{"formula": "HfTaNb₃", "sg": "Cmcm", "xc": "r2SCAN meta-GGA", "Fermi-level DOS projected onto Hf 5d orbitals (per eV per Hf atom)": 1.22, "Fermi-level DOS projected onto Ta 5d orbitals (per eV per Ta atom)": 1.08, "Fermi-level DOS projected onto Nb 4d orbitals (per eV per Nb atom)": 1.28}
{"formula": "Sc₃Cu₂Zn₃", "sg": "P6̄2m", "xc": "r2SCAN meta-GGA", "Fermi-level DOS projected onto Sc 3d orbitals (per eV per Sc atom)": 1.15, "Fermi-level DOS projected onto Cu 3d orbitals (per eV per Cu atom)": 0.090, "Fermi-level DOS projected onto Zn 3d orbitals (per eV per Zn atom)": 0.009}
{"formula": "MgCr₂Ir₃", "sg": "P4/mmm", "xc": "r2SCAN meta-GGA", "Fermi-level DOS projected onto Cr 3d orbitals (per eV per Cr atom)": 0.74, "Fermi-level DOS projected onto Ir 5d orbitals (per eV per Ir atom)": 0.58}
{"formula": "CaNiPt₂", "sg": "R3̄m", "xc": "r2SCAN meta-GGA", "Fermi-level DOS projected onto Ca 3d orbitals (per eV per Ca atom)": 0.12, "Fermi-level DOS projected onto Ni 3d orbitals (per eV per Ni atom)": 0.88, "Fermi-level DOS projected onto Pt 5d orbitals (per eV per Pt atom)": 0.48}
{"formula": "HfNbAl₂", "sg": "P4/mmm", "xc": "r2SCAN meta-GGA", "Fermi-level DOS projected onto Hf 5d orbitals (per eV per Hf atom)": 0.64, "Fermi-level DOS projected onto Nb 4d orbitals (per eV per Nb atom)": 0.79, "Fermi-level DOS projected onto Al 3p orbitals (per eV per Al atom)": 0.17}
{"formula": "CaNi₄GeP₂", "sg": "P4/mmm", "xc": "r2SCAN meta-GGA", "Fermi-level DOS projected onto Ca 3d orbitals (per eV per Ca atom)": 0.22, "Fermi-level DOS projected onto Ni 3d orbitals (per eV per Ni atom)": 0.69, "Fermi-level DOS projected onto Ge 4s orbitals (per eV per Ge atom)": 0.027, "Fermi-level DOS projected onto Ge 4p orbitals (per eV per Ge atom)": 0.43, "Fermi-level DOS projected onto P 3p orbitals (per eV per P atom)": 0.29}
{"formula": "MnNi₁₅Al₄", "sg": "P4/mmm", "xc": "r2SCAN meta-GGA", "Fermi-level DOS projected onto Mn 3d orbitals (per eV per Mn atom)": 0.32, "Fermi-level DOS projected onto Ni 3d orbitals (per eV per Ni atom)": 0.53, "Fermi-level DOS projected onto Al 3p orbitals (per eV per Al atom)": 0.14}
{"formula": "BaCuZn2", "sg": "R3m", "xc": "r2SCAN meta-GGA", "Fermi-level DOS projected onto Ba 5d orbitals (per eV per Ba atom)": 0.93, "Fermi-level DOS projected onto Cu 3d orbitals (per eV per Cu atom)": 0.092, "Fermi-level DOS projected onto Zn 3d orbitals (per eV per Zn atom)": 0.008}
{"formula": "gadolinium sesquicarbide", "sg": "I4̄3d", "xc": "r2SCAN meta-GGA", "Fermi-level DOS projected onto Gd 5d orbitals (per eV per Gd atom)": 0.16, "Fermi-level DOS projected onto Gd 4f orbitals (per eV per Gd atom)": 0.024, "Fermi-level DOS projected onto C 2p orbitals (per eV per C atom)": 0.075}
{"formula": "BaSrMgAg", "sg": "F4̄3m", "xc": "r2SCAN meta-GGA", "Fermi-level DOS projected onto Ba 5d orbitals (per eV per Ba atom)": 1.17, "Fermi-level DOS projected onto Sr 4d orbitals (per eV per Sr atom)": 1.08, "Fermi-level DOS projected onto Ag 4d orbitals (per eV per Ag atom)": 0.041}
{"formula": "CaZn₄", "sg": "Cmcm", "xc": "r2SCAN meta-GGA", "Fermi-level DOS projected onto Ca 3d orbitals (per eV per Ca atom)": 0.86, "Fermi-level DOS projected onto Zn 3d orbitals (per eV per Zn atom)": 0.007}
{"formula": "CaCu₂", "sg": "Imma", "xc": "r2SCAN meta-GGA", "Fermi-level DOS projected onto Ca 3d orbitals (per eV per Ca atom)": 0.35, "Fermi-level DOS projected onto Cu 3d orbitals (per eV per Cu atom)": 0.060}